## Ni12Sn3Ge in No. 123
DFT-r2SCAN results
total spin moment M_spin with spin–orbit coupling (SOC): 0.46 μB per formula unit

## C3H10BaNO9P3 in No. 2
r²SCAN+rVV10 results
electron band mass: 2.80 m_e

## C6H4Ag2AsNO6 in P21
r²SCAN+rVV10 results
average volume per atom: 11.8 Å³/atom

## Y6CoAu2 in P21/c
DFT-r2SCAN results
average volume per atom: 27.0 Å³/atom

## Li3Mn2TaS6 in No. 12
DFT-r2SCAN results
splitting between the top valence band and the next same-spin band: 0.47 eV

## FeAu2 in No. 139
DFT-r2SCAN results
average net Bader charge per Fe atom: 0.77 e
average net Bader charge per Au atom: -0.38 e

## CoRuS2 in No. 115
r²SCAN+rVV10 results
EFG tensor eigenvalue V_zz for Co: -0.49 ×10²¹ V/m²
asymmetry parameter η of the Co EFG tensor: 0.00
Co quadrupolar coupling constant C_Q (absolute value): 5.01 MHz
highest nuclear quadrupole resonance frequency of cobalt: 1.07 MHz
EFG tensor eigenvalue V_zz for Ru: 0.78 ×10²¹ V/m²
asymmetry parameter η of the Ru EFG tensor: 0.00

## Pt9InAl2 in No. 123
DFT-r2SCAN results
density of states at the Fermi energy: 0.68 per eV per atom

## RbCdScSe3 in P21/m
r²SCAN+rVV10 results
shortest Cd–Se distance: 2.57 Å
shortest Sc–Se distance: 2.62 Å
shortest Rb–Se distance: 3.39 Å

## CaYZn10 in No. 47
DFT-r2SCAN results
L*: 80
a* value: 1
color parameter b*: -2
CIELAB chroma: 2

## CsAgMgTe2 in No. 119
r²SCAN+rVV10 results
electron band mass: 0.21 m_e

## RhIrZnSi in No. 216
DFT-r2SCAN results
real relative permittivity (n² − k²) at 633 nm: 3.5
ε″(633 nm): 16